Calculated properties

DFT-r2SCAN gives dicalcium uranate (Ca$_2$UO$_5$) in P2$_1$/c an avg. Bader vol. (Ca) of 12.3 Å³, an avg. Bader vol. (U) of 14.3 Å³ and an avg. Bader vol. (O) of 15.5 Å³.
r2SCAN+rVV10 predicts that C12H8MnN4S2 in C2/c has an avg. Bader vol. (Mn) of 11.2 Å³, an avg. Bader vol. (C) of 10.2 Å³, an avg. Bader vol. (N) of 15.8 Å³, an avg. Bader vol. (H) of 6.2 Å³ and an avg. Bader vol. (S) of 31.9 Å³.
r2SCAN+U+rVV10 gives InSnVBr$_6$ in P312 an avg. Bader vol. (In) of 29.5 Å³, an avg. Bader vol. (Sn) of 20.0 Å³, an avg. Bader vol. (V) of 11.7 Å³ and an avg. Bader vol. (Br) of 37.5 Å³.
DFT-r2SCAN gives Ag$_2$Au$_5$Al$_2$ in C2/m an avg. Bader vol. (Ag) of 15.9 Å³, an avg. Bader vol. (Au) of 21.9 Å³ and an avg. Bader vol. (Al) of 7.0 Å³.
r2SCAN+rVV10 predicts that CaPbI$_4$ in C2/m has an avg. Bader vol. (Ca) of 14.7 Å³, an avg. Bader vol. (Pb) of 26.6 Å³ and an avg. Bader vol. (I) of 51.3 Å³.
DFT-r2SCAN gives Ta$_8$W$_2$Mo in C2/m an avg. Bader vol. (Ta) of 16.6 Å³, an avg. Bader vol. (W) of 19.8 Å³ and an avg. Bader vol. (Mo) of 18.4 Å³.
DFT-r2SCAN gives Zr5MoRu4 in P4/mmm an avg. Bader vol. (Zr) of 13.4 Å³, an avg. Bader vol. (Mo) of 21.6 Å³ and an avg. Bader vol. (Ru) of 21.8 Å³.
DFT-r2SCAN predicts that LaMg$_5$Ge$_2$ in Immm has an avg. Bader vol. (La) of 27.1 Å³, an avg. Bader vol. (Mg) of 9.8 Å³ and an avg. Bader vol. (Ge) of 45.6 Å³.
DFT-r2SCAN predicts that Ca$_2$RhCu$_2$ in Immm has an avg. Bader vol. (Ca) of 14.4 Å³, an avg. Bader vol. (Rh) of 28.9 Å³ and an avg. Bader vol. (Cu) of 19.9 Å³.
DFT-r2SCAN gives calcium indate (CaIn$_2$O$_4$) in Cmcm an avg. Bader vol. (Ca) of 11.4 Å³, an avg. Bader vol. (In) of 11.7 Å³ and an avg. Bader vol. (O) of 13.4 Å³.
DFT-r2SCAN gives Ir$_5$Pd in Cmmm an avg. Bader vol. (Ir) of 14.6 Å³ and an avg. Bader vol. (Pd) of 13.0 Å³.
DFT-r2SCAN gives InTaSe$_2$ in P$\bar{6}$m2 an avg. Bader vol. (In) of 26.9 Å³, an avg. Bader vol. (Ta) of 14.4 Å³ and an avg. Bader vol. (Se) of 24.8 Å³.
DFT-r2SCAN gives Cr$_2$Ni$_9$Ir in P$\bar{1}$ an avg. Bader vol. (Cr) of 9.8 Å³, an avg. Bader vol. (Ni) of 11.0 Å³ and an avg. Bader vol. (Ir) of 16.4 Å³.
r2SCAN+rVV10 predicts that Ag3TeS3Br in R3m has an avg. Bader vol. (Ag) of 20.7 Å³, an avg. Bader vol. (Te) of 29.4 Å³, an avg. Bader vol. (S) of 25.1 Å³ and an avg. Bader vol. (Br) of 34.0 Å³.
DFT-r2SCAN predicts that Hf$_4$W$_2$Al$_3$C$_3$ in C2/c has an avg. Bader vol. (Hf) of 13.6 Å³, an avg. Bader vol. (W) of 18.5 Å³, an avg. Bader vol. (Al) of 18.0 Å³ and an avg. Bader vol. (C) of 11.5 Å³.
r2SCAN+rVV10 gives CuP$_{10}$ in P$\bar{1}$ an avg. Bader vol. (Cu) of 14.5 Å³ and an avg. Bader vol. (P) of 20.8 Å³.